[harmonic transition-state theory on RPBE//rev-vdW-DF2] the reaction Ru(chd)(CO)3* → Ru(CO)3* + chd* on Al/Ru-terminated RuAl(110), chd: 1,3-cyclohexadiene (remark: a lower path, on which other bonds change too, may exist; the barrier may be far too high, as the path may not begin at the reactant's lowest pose; DFT didn't follow the whole path): log10 of the rate constant of the forward reaction in s⁻¹ at 200 °C = -5.3, log10 of the rate constant of the forward reaction in s⁻¹ at 300 °C = -2.1, log10 of the rate constant of the forward reaction in s⁻¹ at 400 °C = 0.1, log10 of the site-normalized backward rate constant in s⁻¹ at unit coverages, 300 °C = -5.8, base-10 logarithm of the reactive sticking coefficient at 300 °C = -11.0
[rev-vdW-DF2] atomic H adsorbed on Ni-terminated δ-Ni2Si(100) (axes b < a < c) precovered with 13.4 Si per nm², periodic surface cell of 1.05 square nanometres (remark: the surface itself rearranges): Bader net charge Q_ads = -0.63 e, change in surface work function after adsorption = -0.18 eV, wavenumber of the stiffest harmonic adsorbate mode = 2054 cm⁻¹
[HSE06 on r2SCAN geometries] amorphous In-Ga-Zn oxide (In:Ga:Zn = 2:3:1), O atom (bonded to 2 Ga and 1 Zn; 2.01 Å from the defect) at interstitial H (charge +1; as a hydroxyl; nearest metals Zn at 2.3 Å, Ga at 2.6 Å, In at 2.6 Å, In at 2.7 Å and Ga at 2.9 Å) (remark: such values missed their lab check; a learned potential made the glass): ¹⁷O QCC (C_Q) = -4.84 MHz
[HSE06 on r2SCAN+rVV10 geometries] antipolar orthorhombic (Pbca) Hf0.5Zr0.5O2 co-doped with 6.25 cat.% Y and 6.25 cat.% P, fully relaxed Hf14Zr14Y2P2O64 supercell, one special quasi-random structure (remark: not checked against measurements): ΔE relative to the polar Pca2_1 phase = 19.5 meV per formula unit
[RPBE] Ru at the Ir/β-Si3N4 coincidence phase boundary, (111) plane of Ir against (0001) plane of β-Si3N4, one solute atom per 1.60 nm², with Si3N4 strained 3.2% and 3.2% to fit a 25:3 surface-cell match at 30° rotation (remark: the same calculation in r2SCAN missed its lab check; an idealized interface, with no sites tried inside the Si3N4; the fracture surfaces are metastable): Rice-Wang strengthening energy per solute atom (positive = strengthening, negative = embrittling), solute remaining on the Ir surface = -0.02 eV
[HSE06-D3(BJ)//r2SCAN+rVV10] uncovered InAs(110) surface, reaction SiH3(NiPr2) → SiH3* + NiPr2* (dissociative adsorption), 1.57 nm² simulation cell (remark: not checked against measurements): precursor-state adsorption energy before reaction (negative = bound) = -0.99 eV, reaction energy ΔE, separated reactants → product = -0.32 eV, best-site reaction energy, separated reactants to product (best of the sites found) = -0.51 eV
[r2SCAN+rVV10] a free-standing (110) film of 6 cation layers cut from rutile (P42/mnm) TiO2, 2×1 cell, bare, doped with 1 Ta for Ti and 1 N for O per 38 Å² cell, dopants in the second cation layer (remark: not checked against measurements): solution energy (taking up monoclinic TaON and giving off rutile TiO2) = 0.533 eV per Ta, doping-induced change in the vacuum level difference (dopant-side surface minus opposite surface) = 0.11 eV
[r2SCAN molecular dynamics] mixed Cl/F-terminated Si(100)-(2×1) made by exchanging 6.8 Cl per nm² for F on dimers fully capped with one Cl per dimer atom, one impact of a neutral 25 eV Ar atom, normal incidence, impact parameter 1.31 Å to Si (2.5 Å below the top) and 0.63 Å to another Si (3.8 Å below the top), slab at 0 K, depths below the host's highest atom, negative above it (remark: one trajectory, not a mean): potential energy change at 541.1 fs = 12.42 eV
[binary-encounter-Bethe (BEB) theory on G0W0 levels//ωB97X-D3(BJ)] gaseous 1,3-C4F6, name: hexafluoro-1,3-butadiene (remark: this method missed its lab check): peak value of the total electron ionisation cross-section Q_ion = 13.2 Å²
[LAK on r2SCAN geometries] amorphous Ga-Zn-O with Ga:Zn = 5:1, Ga atom (bonded to 4 O; 3.25 Å from the defect) at interstitial H (charge -1; as a hydroxyl; nearest metals Ga at 2.5 Å, Ga at 2.5 Å, Ga at 2.5 Å, Zn at 2.6 Å and Ga at 3.2 Å) (remark: such values missed their lab check; a learned potential made the glass; metals trap two of the electrons): gallium-71 quadrupolar coupling C_Q = -18.8 MHz
[TASK on r2SCAN geometries] Si3Ge (P-4m2) with Pb on 4.17% of the Si sites (1.5×10²¹ cm⁻³), ordered alloy, periodic array of neutral dopants, site beside 2 Si and 2 Ge, at the undoped r2SCAN lattice, site symmetry mm2, no spin-orbit coupling (remark: not checked against measurements; another form is close in energy, and other methods may prefer it): v_doped/v_undoped (conduction band velocity, supercell folding corrected, at the filling level for one electron per dopant) = 0.99, conduction-band unfolding weight at the nominal Fermi energy for one electron per impurity = 95 %, projection of the conduction band onto Pb atoms at the Fermi energy for one electron per dopant atom = 4.6 %, projection of the pristine host conduction band onto the atom the dopant replaces, at the Fermi energy assuming one electron per dopant = 3.0 %
[rev-vdW-DF2] reaction Rh(cod)(Cp)* → Rh(cyclo[CCHCHCHCH])(cod)* + H* on Rh(211) precovered with 7.9 NH per nm², 1.78 nm² cell, cod: 1,5-cyclooctadiene (remark: this method missed its lab check on clean surfaces' barriers; it binds differently on the clean surface): transition-state energy relative to that on the clean surface, both referenced to the gas phase = 2.65 eV
[HSE06] wurtzite BeO, Se_O defect (remark: a further charge may be stable; the carriers may be the host's own): lowest stable defect charge state = -2 e
[rev-vdW-DF2//r2SCAN+rVV10] Ge(100)-(2×1), with one H on each dimer atom, after adsorbing 2.3 HCl per nm², 1.28 nm² cell (remark: a rebuilt layer, which a real surface needn't reach; r2SCAN+rVV10 missed its lab check on level shifts): change in the vacuum level from the unmodified surface, with potentials aligned deep in the slab = 0.59 eV
[r2SCAN molecular dynamics] pristine Ru(0001), one impact of a neutral 25 eV Ar atom, incidence along the surface normal, impact parameters of 1.49 Å and 1.54 Å with respect to two first-layer Ru atoms, surface temperature 0 K, depth counted downward from the top host atom (remark: one trajectory, not a mean): distance from the projectile to the nearest atom at 36.4 fs = 1.75 Å, distance from the projectile to the nearest atom at 74.8 fs = 2.62 Å, distance from the projectile to the nearest atom at 95.2 fs = 2.84 Å, distance from the projectile to the nearest atom at 113.2 fs = 3.14 Å, distance from the projectile to the nearest atom at 147.4 fs = 4.06 Å, distance from the projectile to the nearest atom at 164.4 fs = 4.60 Å
[r2SCAN] Si on Hf's site near the interface of monoclinic HfO2(001) on amorphous SiO2, 3.9 Å into the monoclinic HfO2 from interface 1, at a site bonded to 7 O (remark: one site in one model; a metastable level in HSE06; includes a wider rearrangement of the stack; the same calculation in HSE06 missed its lab check): trap energy above the monoclinic HfO2 valence band, +1/0 transition = 0.78 eV
[r2SCAN] P substituting for Cu in amorphous Cu50Ta50, averaged over sites (remark: this method missed its lab check; a learned potential made the glass; only 1 site gave a value; sites were chosen for an easy hop of the host's atom): excess activation energy of vacancy-mediated hopping over Cu's own (hop barrier difference less vacancy binding) = 0.39 eV
[HISS] interstitial O in amorphous In-Zn oxide (In:Zn = 2:1), at a site where it rests at charge 0 as a peroxide ion, with O bonded to In at 2.16 Å, In at 2.36 Å, In at 2.43 Å, In at 2.57 Å, and O bonded to In at 2.20 Å, In at 2.31 Å, Fermi level at the conduction band minimum, against ½O2 (remark: a learned potential made the glass; not checked against measurements, and a related check on crystals missed; one site in one model): defect formation energy, q = -2 = -1.13 eV
[r2SCAN on HSE06 geometries] m-ZrO2, Ge_Zr-Ga_Zr complex, charge 0, spin 1/2, about C1 symmetry, nucleus: O with 1 Ge at 1.88 Å and 1 Zr at 2.37 Å, with the most spin (remark: a lower, rearranged state exists; in a test radical the isotropic part was over 25% off the all-electron value): isotropic ¹⁷O hyperfine constant A_iso = -98.9 MHz, ¹⁷O dipolar hyperfine coupling T (A∥ = a_iso + 2T) = -87.9 MHz
[r2SCAN+rVV10] α-cristobalite SiO2(101) with a single-silanol surface concentration of 4.9 × 10¹⁴ cm⁻², reaction O-SiH2(NHtBu)* + OH → O-SiH(NHtBu)* + H2O (hydrogen abstraction by a radical; following O-H* + SiH2(NHtBu)2 → O-SiH2(NHtBu)* + tBuNH2; the grafted Si is bonded to one O of the surface), computational cell spanning 1.63 nm^2: vacuum-referenced highest occupied level of the unreacted slab = -6.45 eV, vacuum-referenced LUMO level of the slab prior to the reaction = -1.18 eV, highest occupied level of the slab relative to the vacuum level after the reaction and removal of any gaseous product = -4.90 eV, E_LUMO − E_vac of the slab after reaction, with any gaseous byproduct removed = -2.58 eV
[optB86b-vdW on r2SCAN geometries] NbN (space group No. 187), antimony diffusion via vacancies, substituting for N, as a complex with a vacant N site (remark: the same calculation in r2SCAN missed its lab check; a structure wasn't relaxed in its final electronic state): extrinsic diffusion activation energy (fixed vacancy concentration) = 3.47 eV
[DD-PBE0 on HSE06 geometries] B1 MgO, Na_Mg-Li_Mg complex, charge -1, spin 1/2, about Cs symmetry, nucleus: O with 5 Mg at 2.07 to 2.10 Å and 1 Li at 2.14 Å, 3.07 Å from the atom with the most spin, mean of 2 alike (remark: HSE06, which gave the structure, may spread the hole too far): isotropic ¹⁷O hyperfine constant A_iso = -1.97 MHz, ¹⁷O dipolar hyperfine coupling T (A∥ = a_iso + 2T) = -3.01 MHz, ¹⁷O quadrupole coupling constant = -0.59 MHz, site spin magnetisation (Voronoi-cell integration) = 0.016 electrons
[HSE06 on r2SCAN geometries] GaP (space group No. 216), Ni_Ga substitutional defect at a 90° Shockley partial with P core, Burgers vector 1/6⟨112⟩, line along ⟨110⟩, glide plane (111), core structure: glide set, with the double-period reconstruction, one defect per 15.4 Å of line (remark: the same calculation in r2SCAN missed its lab check in Si; includes the potential of a charged line, which depends on the cell): segregation energy to the dislocation with EF at VBM + 0.52 eV, sign chosen so that positive means attraction = 0.77 eV, segregation energy to the dislocation with EF at VBM + 1.48 eV, sign chosen so that positive means attraction = 1.42 eV
[HISS] cubic Sc2O3 (space group Ia-3), Al on Sc's site, on the Sc site with 6 O neighbours at a mean 2.12 Å, net spin 1 μB at charge +1 and 0 μB at charge 0, in a metastable form at charge +1 (remark: such values missed their lab check): effective mode energy in charge state +1, one-dimensional +1/0 configuration coordinate = 45 meV, relaxation energy in charge state 0, from the equilibrium geometry of charge state +1 = 1.64 eV, Huang–Rhys factor S for relaxation in charge state 0 from the geometry of charge state +1 = 30, effective mode energy in charge state 0, one-dimensional +1/0 configuration coordinate = 52 meV, full width at half maximum of the emission band at 0 K for electron capture at charge +1 = 0.69 eV
[r2SCAN on r2SCAN+rVV10 geometries] surface-hydroxylated (0001) α-Al2O3 (areal density of bridging OH = 15.3 nm⁻²), surface O atom (bonded to H and 2 Al, and to Al of the adsorbate; donating 2 H bonds to O; 0.2 Å above the adsorbate-free surface's top heavy atom) beside intact adsorbed Al(NMe2)3, coverage 0.73 × 10¹⁴ cm⁻²: ground-state Bader charge of O = -1.56 e, Bader charge on core-ionised O, counting the hole's positive charge = -0.99 e
[HSE06] 4H-SiC (space group P63mc), Mg on Si's site next to Si on C's site, on the quasi-cubic site of C and the quasi-cubic site of Si, net spin 1 μB at charge +1 and 0 μB at charge 0, in a metastable form at charge +1 (remark: one charge is never the lowest (negative U)): ΔQ in the one-dimensional configuration coordinate diagram (+1/0) = 2.82 amu^½ Å, maximum ionic displacement between the +1 and 0 charge states = 0.38 Å
[DD-r2SCAN] wurtzite ZnO, Va_O-Ga_Zn complex, μ_tot(q = +2) = 1 μB, μ_tot(q = +1) = 0 μB (remark: one charge is never the lowest (negative U); the pair isn't bound at some charges; such values missed their lab check): relaxation energy in charge state +2, from the equilibrium geometry of charge state +1 = 1.20 eV, Huang–Rhys factor S for relaxation in charge state +2 from the geometry of charge state +1 = 71, effective mode energy in charge state +2, one-dimensional +2/+1 configuration coordinate = 15 meV, relaxation energy in charge state +1, from the equilibrium geometry of charge state +2 = 1.15 eV, Huang–Rhys factor S for relaxation in charge state +1 from the geometry of charge state +2 = 56, effective mode energy in charge state +1, one-dimensional +2/+1 configuration coordinate = 18 meV
[r2SCAN with HSE06 band edges] zinc blende Ge0.5Si0.5, Ba_Si defect (remark: not converged with the cell's size; unreliable, as a larger cell changes the relaxation energy greatly): reorganization energy for hole capture by the q = -1 defect = 0.22 eV
[r2SCAN+rVV10] 6-layer stack of BN in Ab Bc Ca Bc Ca Bc stacking, stacking written from the bottom layer up, anion sites capitalized (remark: not checked against measurements): fraction of the VBM state localized on layer 6 from the bottom = 0.00 %, energy of the conduction band bottom at M with the top-side vacuum level set to zero = -1.208 eV, projected weight of the lowest-energy conduction band state on layer 1 from the bottom = 6 %, projected weight of the lowest-energy conduction band state on layer 2 from the bottom = 18 %, projected weight of the lowest-energy conduction band state on layer 3 from the bottom = 46 %, projected weight of the lowest-energy conduction band state on layer 4 from the bottom = 19 %
[r2SCAN] amorphous mixed oxide of indium, gallium and zinc in the atomic proportions 1:3:2, Ga atom (bonded to 5 O; to 4 O without the defect; 3.80 Å from the defect) at an O vacancy with one H 3.6 Å away (charge -1; as H on metal; the missing O was bonded to 1 Ga and 3 Zn; the metals nearest to the vacant site are Zn at 1.2 Å, Ga at 1.6 Å, Zn at 2.4 Å, Ga at 3.0 Å and Ga at 3.5 Å) (remark: not checked against measurements; a learned potential made the glass; metals trap two of the electrons, and in HSE06 such forms are almost never as stable as charge +1; without the cell's charged background, about 0.2 eV higher per unit of positive charge; with the core hole its sign may differ): Ga 1s BE shift (initial state only) vs. mean Ga BE of the defect-free film = -0.06 eV, initial-state Ga 1s core-level shift (CLS) from the same atom's binding energy in the pristine structure = -0.04 eV
[rev-vdW-DF2] amorphous HfO2 with 6.7 OH per nm², band of the Hf-Cl stretch of Cl bonded to Hf (the lower in wavenumber of 2 such; one mode per cell) at the reacting site after the step O-HfCl3* + H2O → O-HfCl2(OH)* + HCl (earlier: HfCl4 binds at O-H and loses Cl as HCl), 1.2 nm² cell (remark: such values missed their lab check in r2SCAN+rVV10; one small patch, and a learned potential made the glass; the product may have lower forms; less sure, as it couples to atoms that were held): harmonic frequency = 304 cm⁻¹
[r2SCAN+rVV10] bare Cu(111), C atom (bonded to H, 2 C and Zr; one of 5 alike) of intact adsorbed ZrCp(NMe2)3, coverage 0.67 per nm²: C-H bond distance = 1.08 Å, minimum C–C bond length = 1.41 Å, longest C-C bond distance = 1.42 Å, C-Zr bond distance = 2.58 Å, z − z(top heavy atom of the adsorbate-free surface) = 5.3 Å